According to harmonic transition-state theory on optB88-vdW//rev-vdW-DF2, the step in which adsorbed Ir(CH2CHCH2)2 and adsorbed O react to give adsorbed Ir(CH2CHCH2)(CH2CCH2) and adsorbed OH on Ir(111) (remark: the same calculation in rev-vdW-DF2 missed its lab check on barriers) has a common logarithm of the rate constant of the forward reaction in s⁻¹ per site, at 200 °C and unit coverages of 1.3, a common logarithm of the rate constant of the forward reaction in s⁻¹ per site, at 300 °C and unit coverages of 3.3, a common logarithm of the rate constant of the forward reaction in s⁻¹ per site, at 400 °C and unit coverages of 4.8 and a log10 of the backward rate constant in site⁻¹ s⁻¹ at 300 °C and unit coverages of 3.3.
At the harmonic transition-state theory on RPBE//rev-vdW-DF2 level, the reaction Rh(EtCp)(cod)* → Rh(EtCp)* + cod* on Rh(111) precovered with 5.7 NH per nm² (1.57 nm² cell, cod: 1,5-cyclooctadiene) (remark: the barrier may be too high, as the path starts above the reactants' lowest state; DFT didn't follow the whole path; may be too fast, as any rise to the separated fragments isn't counted; the reactant is unbound in this method, so this means little) shows a log10 of the forward rate constant in s⁻¹ at 200 °C of -19.6, a log10 of the forward rate constant in s⁻¹ at 300 °C of -13.8 and a log10 of the forward rate constant in s⁻¹ at 400 °C of -9.8.
According to harmonic transition-state theory on r²SCAN+rVV10//rev-vdW-DF2, Ru(C2H5)Cp(CO)2* → Ru(CH3CH)Cp(CO)2* + H* on Ru(0001) with 5.0 co-adsorbed C2H5 per nm² (surface cell area 1.59 nm²) (remark: the same calculation in rev-vdW-DF2 missed its lab check on clean surfaces' barriers; the layer rearranges into a higher form than its reference, and a lower one may exist; the search may have missed a lower arrangement of the layer; may be too fast, as any rise to the separated fragments isn't counted) has a log10 of the forward rate constant in s⁻¹ at 200 °C of 8.6, a log10 of the forward rate constant in s⁻¹ at 300 °C of 9.5 and a log10 of the forward rate constant in s⁻¹ at 400 °C of 10.1.
At the harmonic transition-state theory on optB88-vdW//rev-vdW-DF2 level, the reaction Mo(CH2CHCH2)Cp(CO)2* → MoCp(CO)2* + CH2CHCH2* on Mo(321) precovered with 10.8 H per nm² (1.67 nm² cell) (remark: the same calculation in rev-vdW-DF2 missed its lab check on clean surfaces' barriers; an adsorbate's ring lies on the surface, and has nearly left its metal; may be too fast, as any rise to the separated fragments isn't counted) shows a log10 of the forward rate constant in s⁻¹ at 200 °C of 8.6, a log10 of the forward rate constant in s⁻¹ at 300 °C of 9.6 and a log10 of the forward rate constant in s⁻¹ at 400 °C of 10.3.